- oxygen interstitial (O_i) in low-density amorphous InGaZnO₄, density 5.53 g/cc, at a site where it rests at charge 0 as a peroxide ion, with O bonded to Zn at 2.06 Å, Ga at 2.23 Å, In at 2.43 Å, and O bonded to Zn at 2.03 Å, In at 2.19 Å: r2SCAN meta-GGA (remark: a learned potential made the glass; not checked against measurements, and a related check on crystals missed; a single hole may be bound too weakly; one site in one model) Ec − ε(0/-) 0.75 eV, Ec − ε(-/2-) 0.73 eV, ε(0/-) − Ev 0.78 eV, ε(-/2-) − Ev 0.80 eV